Calculated properties

Calculations on a surface Ta atom (bonded to H and 5 N, and to B of the adsorbate; 0.6 Å below the adsorbate-free surface's top heavy atom; one of 2 alike) beside reacted B2H6 (rearranged) on structurally distorted (100)-oriented cubic TaN with a bare surface (adsorbed at a surface density of 0.65 × 10¹⁴ per cm²) with r²SCAN+rVV10 (remark: the thin slab distorts; the surface is metastable, as it has a lower form; other products may be lower) yield a Ta-H bond distance of 2.00 Å, a Ta-N bond length (min) of 2.22 Å, a length of the longest tantalum–nitrogen bond of 2.35 Å and a Ta(surface)-B(adsorbate) bond distance of 2.58 Å.
Calculations on a surface Ta atom (bonded to H and 10 Ta, and to S of the adsorbate; 0.1 Å above the adsorbate-free surface's top heavy atom) beside reacted EtSH (split into C2H5S (on Ta) and H (on Ta)) on adsorbate-free Ta(110) (adsorbed at a surface density of 0.81 × 10¹⁴ per cm²) with r²SCAN+rVV10 (remark: other products may be lower) yield a Ta-H bond distance of 2.00 Å, a d_min(Ta–Ta) of 2.82 Å, a maximum Ta–Ta bond length of 3.32 Å and a Ta(surface)-S(adsorbate) bond distance of 2.73 Å.